Simulation summary

| crystal | case | method | remark | result |
|---|---|---|---|---|
| the Σ17 (334)[1-10] symmetric tilt grain boundary in CsCl-type IrAl | - | DFT-r2SCAN | not checked against measurements | grain-boundary energy γGB 1.595 J m⁻²; Vxs/A 0.48 Å |
| reduced-density amorphous InGaZnO4 (ρ = 4.75 g cm⁻³) | Zn atom (bonded to 4 O at 1.92 to 2.04 Å), no defects, quench #7 | HSE06 on r2SCAN geometries | such values missed their lab check; a learned potential made the glass | ⁶⁷Zn quadrupolar coupling constant C_Q -16.5 MHz |